Simulation summary

| formula | space group | functional | remark | magnetization M [Bohr magnetons per atom] |
|---|---|---|---|---|
| Ga3N2 | I-4m2 | r²SCAN | - | 0.00 |
| CoIrO3 | R3c | r2SCAN+U | - | 0.80 |
| GdIn3O6 | Ia-3 | r²SCAN | the magnetic order is undecided | 0.70 |
| CsV3Se2S | P2_1/m | r2SCAN+D4 | - | 0.00 |
| ScTi3Sb4 | P6_3/mmc | r2SCAN+rVV10 | the magnetic order is undecided | 0.00 |
| MnRhGa | P3m1 | r²SCAN | - | 0.00 |
| InSbO3 | Pna2_1 | r2SCAN+rVV10 | - | 0.00 |
| Ag5S3 | C2 | r2SCAN+rVV10 | - | 0.00 |
| PdSnF6 | R-3 | r²SCAN | the magnetic order is undecided | 0.25 |
| Ca2CuCoN2 | Pmmm | r²SCAN | - | 0.00 |
| LiBe4N3 | R-3m | r²SCAN | - | 0.00 |
| YFeInGaN4 | P2_1 | r²SCAN | - | 0.00 |